RhPt$_3$ (Pm$\bar{3}$m), in the unit cell of Mn$_3$Rh; DFT-r2SCAN; wavenumber of the lowest-lying optical phonon at the Brillouin zone centre (negative if imaginary): 225.0 1/cm
Ce$_2$TeH$_4$ (R$\bar{3}$m); DFT-PBEsol; wavenumber of the lowest-lying optical phonon at the Brillouin zone centre (negative if imaginary): 82.19 1/cm
FeSi-type RuSi (P213), -1.5% uniaxial strain along [001]; DFT-r2SCAN; wavenumber of the lowest-lying optical phonon at the Brillouin zone centre (negative if imaginary): 166.3 1/cm
tetradymite-type Sb$_2$SeTe$_2$; DFT (LDA); wavenumber of the lowest-lying optical phonon at the Brillouin zone centre (negative if imaginary): 50.66 1/cm
Al$_7$Sb (P$\bar{6}$m2); MACE-MPA-0 (machine-learned potential); wavenumber of the lowest-lying optical phonon at the Brillouin zone centre (negative if imaginary): 59.10 1/cm
InHg$_2$CuTe$_4$ (Cm), (010)-plane biaxial strain: +3.6%; N12; wavenumber of the lowest-lying optical phonon at the Brillouin zone centre (negative if imaginary): 25.06 1/cm
IrKTe$_2$ (P6$_3$/mmc); DFT-r2SCAN; wavenumber of the lowest-lying optical phonon at the Brillouin zone centre (negative if imaginary): 23.02 1/cm; average high-frequency dielectric constant: 10.75; polarization-averaged long-wavelength refractive index: 3.279
Mg$_4$LaCa (Immm); PET-OMat-S (machine-learned potential); wavenumber of the lowest-lying optical phonon at the Brillouin zone centre (negative if imaginary): 50.73 1/cm
SnAg$_4$Sb (P4/mmm), (110)-plane biaxial strain: +0.5%; DFT-HSE06 (remark: doubtful: the k-mesh, or the interpolation on it, may be too coarse); wavenumber of the lowest-lying optical phonon at the Brillouin zone centre (negative if imaginary): 43.70 1/cm
half-Heusler SnPdZr, (111)-plane biaxial strain: -1%; DFT-PBEsol; wavenumber of the lowest-lying optical phonon at the Brillouin zone centre (negative if imaginary): 179.0 1/cm
Sn$_3$S$_2$Se$_4$ (P$\bar{3}$m1), (0001)-plane biaxial strain: +4.5%; r²SCAN+D3(BJ); wavenumber of the lowest-lying optical phonon at the Brillouin zone centre (negative if imaginary): 21.41 1/cm
PbRb$_2$F$_2$Cl$_2$ (I4/mmm); DFT-HSE06; wavenumber of the lowest-lying optical phonon at the Brillouin zone centre (negative if imaginary): -45.03 1/cm
In$_4$AgNi (P4/mmm); DFT (LDA); wavenumber of the lowest-lying optical phonon at the Brillouin zone centre (negative if imaginary): 78.12 1/cm
PdLaMgSi$_2$ (I$\bar{4}$m2); DFT-PBEsol; wavenumber of the lowest-lying optical phonon at the Brillouin zone centre (negative if imaginary): 116.3 1/cm; phonon contribution to the basal-plane electrical resistivity at 300 K: 14.17 micro-ohm cm; 300 K lattice-scattering resistivity along c: 20.20 micro-ohm cm; total EPC strength λ: 0.198; electronic MFP λ$_e$ (T = 300 K): 15.16 nm
anti-B-sesquioxide-type magnesium nitride; DFT-PBEsol; wavenumber of the lowest-lying optical phonon at the Brillouin zone centre (negative if imaginary): 122.9 1/cm
ZnVCaF$_6$ (P312); DFT-HSE06; wavenumber of the lowest-lying optical phonon at the Brillouin zone centre (negative if imaginary): 124.3 1/cm
osmium tetroxide (I$\bar{4}$2m), under 8 GPa pressure; DFT (LDA); wavenumber of the lowest-lying optical phonon at the Brillouin zone centre (negative if imaginary): 198.3 1/cm
In6WO12 (R-3), -3.6% uniaxial strain along [0001], other dimensions held; DFT-PBEsol; wavenumber of the lowest-lying optical phonon at the Brillouin zone centre (negative if imaginary): 88.65 1/cm; average high-frequency dielectric constant: 5.365; polarization-averaged long-wavelength refractive index: 2.316; Δn (n$_e$ − n$_o$): -0.089
ScSrBaAsO$_6$ (F$\bar{4}$3m); DFT-r2SCAN; wavenumber of the lowest-lying optical phonon at the Brillouin zone centre (negative if imaginary): 125.8 1/cm; average high-frequency dielectric constant: 4.237; polarization-averaged long-wavelength refractive index: 2.058; Δn (n$_e$ − n$_o$): 0.000
AlAuMoTi (Pmmm); DFT-PBEsol; wavenumber of the lowest-lying optical phonon at the Brillouin zone centre (negative if imaginary): 115.5 1/cm; total EPC strength λ: 0.352; electronic MFP λ$_e$ (T = 300 K): 5.966 nm
Y2IrSi (Amm2); DFT-HSE06; wavenumber of the lowest-lying optical phonon at the Brillouin zone centre (negative if imaginary): 89.20 1/cm
MoCr$_2$Nb$_2$Ta (Cmmm), (010)-plane biaxial strain: +1.2%; DFT-HSE06; wavenumber of the lowest-lying optical phonon at the Brillouin zone centre (negative if imaginary): 78.18 1/cm
LaRb$_3$Cl$_6$ (C2/m); DFT-r2SCAN; wavenumber of the lowest-lying optical phonon at the Brillouin zone centre (negative if imaginary): -25.53 1/cm; average high-frequency dielectric constant: 2.354; polarization-averaged long-wavelength refractive index: 1.534
AuAgBa$_2$O$_4$ (C2/m), [100]–[001] shear strain: +1.12%; DFT-PBEsol; wavenumber of the lowest-lying optical phonon at the Brillouin zone centre (negative if imaginary): 40.96 1/cm
Al$_3$Ga$_2$P$_3$As$_2$ (Imm2); DFT-r2SCAN; wavenumber of the lowest-lying optical phonon at the Brillouin zone centre (negative if imaginary): 84.53 1/cm; average high-frequency dielectric constant: 8.550; polarization-averaged long-wavelength refractive index: 2.924
Ag$_2$ScNaCl$_6$ (R3), biaxially strained by +1.5% in the (0001) plane, cell otherwise fixed; DFT-PBEsol; wavenumber of the lowest-lying optical phonon at the Brillouin zone centre (negative if imaginary): 32.84 1/cm; average high-frequency dielectric constant: 3.814; polarization-averaged long-wavelength refractive index: 1.953; Δn (n$_e$ − n$_o$): -0.042
HfAu$_2$Cs$_2$Se$_3$S (P1), in the unit cell of Cs$_2$Ag$_2$HfSe$_3$S; DFT-PBEsol; wavenumber of the lowest-lying optical phonon at the Brillouin zone centre (negative if imaginary): 25.61 1/cm
GaK$_2$F$_5$ (P4/mmm); DFT-PBEsol; wavenumber of the lowest-lying optical phonon at the Brillouin zone centre (negative if imaginary): 52.93 1/cm; average high-frequency dielectric constant: 1.956; polarization-averaged long-wavelength refractive index: 1.399; Δn (n$_e$ − n$_o$): 0.033
ZnBeGe$_2$As$_4$ (I$\bar{4}$), [100]–[001] shear strain: +6.75%; DFT-PBEsol; wavenumber of the lowest-lying optical phonon at the Brillouin zone centre (negative if imaginary): 79.12 1/cm
Au$_4$SrBa (P6/mmm); DFT-PBEsol; wavenumber of the lowest-lying optical phonon at the Brillouin zone centre (negative if imaginary): 32.41 1/cm
AuCaSr$_3$ (Pm$\bar{3}$m); MACE-MPA-0 (machine-learned potential); wavenumber of the lowest-lying optical phonon at the Brillouin zone centre (negative if imaginary): 42.43 1/cm
ZrTe2 (R-3m); DFT (LDA); wavenumber of the lowest-lying optical phonon at the Brillouin zone centre (negative if imaginary): 21.63 1/cm